TaNb2Mo3 in P4/mmm, vanadium incorporated on the Nb sublattice, 1 out of 8 by PBEsol -> substitution energy E_sub 0.24 eV
RbLiSiF6 in P312, neutral O at an interstitial site, 27-atom host supercell by r2SCAN+D4 -> computed maximum bandgap in the neighbourhood of the Fermi energy 4.331 eV, computed electronic gap between occupied and empty levels 4.331 eV
CaCuO2(110) in Cmmm, d_slab = 8.1 Å by r²SCAN -> electronic density of states near the Fermi level (within about 0.2 eV) 0.899 states/eV per atom
La5AuSn2 in Pbam by BEEF-vdW -> electronic density of states near the Fermi level (within about 0.4 eV) 1.136 states/eV per atom